First-principles data

SiC [P6₃mc], Si interstitial at the C-core 90° basal Shockley partial dislocation, 4H polytype, Burgers vector 1/3⟨1-100⟩, line along ⟨11-20⟩, glide plane (0001), core structure: glide set, with the double-period reconstruction, one defect per 12.3 Å of line by dielectric-dependent r²SCAN hybrid on r²SCAN geometries (remark: the same calculation in r2SCAN missed its lab check in Si) → binding energy to the dislocation (positive = attractive) for a mid-gap Fermi level, charge state +1 at the core and +2 in the bulk 5.60 eV
polar orthorhombic (Pca21) HfO2 with La on 3.12% of the cation sites, Sc on 3.12% of the cation sites and compensating vacancies on 1.56% of the O sites, stress-free, one quasi-random Hf30LaScO63 cell by DFT-HSE06 (remark: not checked against measurements) → computed band gap Eg (counting any defect levels) 5.07 eV
the gas-phase dissociative ionization e⁻ + InMe3(SMe2) → InMe3⁺ + Me2S + 2 e⁻ by PBE0-D3(BJ)//ωB97X-D3(BJ) (remark: not checked against measurements) → thermochemical threshold at 0 K 8.47 eV
amorphous-phase HfO₂, reaction Hf-O + H2O → Hf-OH + H-O of one molecule with one Hf-O bond, at one 2.48 Å bond picked as typical, with the attacked Hf bonded to 7 O, and the leaving O to 3 Hf at angles of 96° and 138° to the bond by PBE0-D3(BJ) on r²SCAN+rVV10 geometries (remark: a learned potential made the glass; the search may have missed a lower form) → computed Eg (supercell, Γ, product state) 6.27 eV
gaseous [Ti(SH)4]2 by PBE0-D3(BJ) → μ 1.01 D, HOMO energy, E_HOMO -7.56 eV, computed E_LUMO − E_HOMO 4.10 eV, ZPVE 204.3 kJ mol⁻¹, standard-state entropy at 298 K 612 J/(mol K), harmonic wavenumber of the most intense infrared absorption 400 cm⁻¹
NO adsorbed on Si0.5Ge0.5(100)-(2×1), with one H on each dimer atom, coverage 0.82 per nm², reacted: its N on 1 Ge and 1 Si, inserted into a surface bond, and in the surface 1 Ge-Si bond opened by r²SCAN+rVV10 (remark: not checked against measurements; one random arrangement of the alloy; other products may be lower) → adsorption energy with surface reaction, referenced to the gas-phase molecule (exothermic negative) -1.10 eV
monoclinic P21/c Hf₀.₅Zr₀.₅O₂ doped with 6.25% Ti on the cation sites, clamped to the polar phase's (111) plane at -1% biaxial strain, in its own lowest orientation, one quasi-random Hf15Zr15Ti2O64 cell by r²SCAN+rVV10 (remark: the monoclinic phase is strongly distorted) → mean Born charge of titanium 5.27 e, mean Born charge of hafnium 5.24 e, mean Born charge of zirconium 5.33 e, mean Born charge of oxygen -2.64 e
V_O in TiN(001)/a-Ta₂O₅/TiN(001) with 5.2×10¹⁴ cm⁻² extra O, 4.2 Å from the electrode's outer plane at interface 2, in the amorphous Ta2O5, at a site bonded to 2 Ta, 8.6×10¹³ per cm² by DFT-r2SCAN (remark: one site in one model; only metastable here) → Bader charge transfer from defect to electrode, in electrons gained by the electrode 0.01, shortest Ta···Ta distance across the vacancy site 3.03 Å
wurtzite GaN, Sc_{Ga}, neutral, 1e20 defects/cm³ by r²SCAN + T-matrix and Boltzmann transport (remark: this method missed its lab check) → mean phonon-defect scattering rate τ⁻¹ at 1 THz from the force-constant perturbation VK alone 0.065 ns⁻¹, mean phonon-defect scattering rate τ⁻¹ at 1.5 THz from the force-constant perturbation VK alone 0.33 ns⁻¹, mean phonon-defect scattering rate τ⁻¹ at 2 THz from the force-constant perturbation VK alone 1.1 ns⁻¹, mean phonon-defect scattering rate τ⁻¹ at 3 THz from the force-constant perturbation VK alone 7.1 ns⁻¹, mean phonon-defect scattering rate τ⁻¹ at 4 THz from the force-constant perturbation VK alone 38 ns⁻¹, mean phonon-defect scattering rate τ⁻¹ at 6 THz from the force-constant perturbation VK alone 9.2 ns⁻¹
chromium atom replacing tellurium in a free-standing 2H-MoTe₂ monolayer by rev-vdW-DF2 (remark: not checked against measurements) → formation energy when neutral (from bcc Cr and solid Te) 3.64 eV
W [Im3̄m], in tension along [211], other stresses relaxed by DFT-PBEsol → σ_true at 15% tensile strain 31.3 GPa, σ_true at 15.8% tensile strain 31.5 GPa, σ_true at 17.5% tensile strain 31.0 GPa, σ_true at 20% tensile strain 24.6 GPa
InGaZnO₄ with an amorphous structure, Zn atom (neighbours O at 1.91, 2.01 and 2.03 Å; H at 1.67 Å; nearest metal Zn at 2.98 Å; 1.67 Å from the defect) at interstitial H (charge -1; as H on metal; nearest metals Zn at 1.7 Å, Zn at 1.7 Å, Zn at 2.6 Å, Zn at 2.8 Å and Zn at 3.3 Å) by DFT-r2SCAN (remark: not checked against measurements; a learned potential made the glass; usually not the lowest form at this charge; includes a lasting rearrangement of the glass; without the cell's charged background, about 0.2 eV higher per unit of positive charge; with the core hole its sign may differ) → initial-state Zn 1s core-level binding energy shift relative to the Zn average in the defect-free film 0.45 eV, defect-induced initial-state shift in the Zn 1s binding energy of the same atom 0.42 eV